Computed values

Task: estimate the PBEsol result for ordered Hf0.5Zr0.5Ga (#14).
Answer: formation enthalpy -0.63 eV per atom

Q: What does SCAN give for AgTaO3 (#12)?
A: The direction-averaged hole mass m_h (harmonic mean) is 1.351 m_0.

Q: What does MACE-MPA-0 (machine-learned potential) give for Ni5Co2Pt4 (#8)?
A: The minimum optical phonon frequency ω_min at the Γ point (imaginary modes negative) is 88.09 cm-1.

Q: What does LDA give for D1a WNi4?
A: The density of states N(E) averaged over approximately E_F ± 0.2 eV is 0.920 states/eV per atom.

Task: estimate the PBEsol result for Ni (Pm-3n) (remark: doubtful: the cell is unstable against strain in DFT).
Answer: C11 411.4 GPa, C12 122.8 GPa and C44 -37.71 GPa

Task: estimate the OFR2 result for ZrCo4Al5 (#123).
Answer: formation enthalpy -0.56 eV per atom

Task: estimate the PET-MAD-S 1.6 (machine-learned potential) result for Ga2Al2As3Sb (R3m) (remark: without LO-TO splitting).
Answer: ω_max(Γ) 373 cm-1

Q: What does rev-vdW-DF2 give for SrAg2Te2 (#139)?
A: The incompressibility is 46 GPa.

Q: What does r2SCAN-L give for AgBiSiSe4 (I-4)?
A: The cell volume per atom is 27.9 Å³ per atom.

Task: estimate the PBEsol result for Ta3W (#71) (+1.8% shear strain between [100] and [010]).
Answer: density of states N(E) averaged over approximately E_F ± 0.2 eV 0.935 states/eV per atom, average band velocity magnitude at E_F 5.064 10⁵ m/s, E(ε) − E(0) 1.031 meV/atom and tangential stress 1.115 GPa

Q: What does HSE06 give for CaCdAs (#12) (on the lattice of CaZnAs)?
A: The mean nearest-neighbour distance is 2.698 angstrom and the average nearest-neighbor distance at the 4-coordinate Cd site is 2.708 angstrom.

Q: What does HSE06 give for Ti2TaNbNi2Al10 (#139) (remark: doubtful: it includes the strain energy of another functional's geometry)?
A: The formation enthalpy is -0.33 eV per atom.